Crystal	Functional	Remark	Result
isolated nickel adatom on an unsupported 2H-MoTe2 monolayer	HSE	-	ground-state charge for electron chemical potential at midgap 0.00 e; upper limit of the stable charge-state range 1 e; lowest stable charge state 0.00 e
vanadium on S's site in free-standing monolayer 2H-WS2	rev-vdW-DF2	-	ground-state charge for electron chemical potential at midgap 0.00 e
N adsorbed on free-standing single-layer h-BN	HSE	-	ground-state charge for electron chemical potential at midgap -1 e; upper limit of the stable charge-state range 1 e; lowest stable charge state -1 e
substitutional Zr on the Mo site in freestanding 2H-MoSe2 monolayer	HSE	-	ground-state charge for electron chemical potential at midgap -1 e; upper limit of the stable charge-state range 0.00 e; lowest stable charge state -2 e
N-for-S substitution in a freestanding 1T-phase ZrS2 monolayer	rev-vdW-DF2	-	ground-state charge for electron chemical potential at midgap -1 e
Ge on In's site beside a vacancy of Se in free-standing monolayer InSe	r2SCAN+rVV10	-	ground-state charge for electron chemical potential at midgap 0.00 e
substitutional Ru on the Mo site in freestanding 2H-MoS2 monolayer	rev-vdW-DF2	-	ground-state charge for electron chemical potential at midgap 0.00 e
vacancy of Se beside a vacancy of Se across the layer in free-standing monolayer SnSe (puckered)	HSE	-	ground-state charge for electron chemical potential at midgap 0.00 e; upper limit of the stable charge-state range 2 e; lowest stable charge state -2 e
Hf-for-Zr substitution in a freestanding 1T-phase ZrSe2 monolayer	rev-vdW-DF2	-	ground-state charge for electron chemical potential at midgap 0.00 e
Bi monovacancy in a free-standing BiOCl monolayer	r2SCAN+rVV10	a further charge may be stable	ground-state charge for electron chemical potential at midgap -2 e
an adatom of C on free-standing monolayer phosphorene	r2SCAN+rVV10	-	ground-state charge for electron chemical potential at midgap 0.00 e
substitutional Au on the W site in freestanding 2H-WSe2 monolayer	r2SCAN+rVV10	-	ground-state charge for electron chemical potential at midgap 0.00 e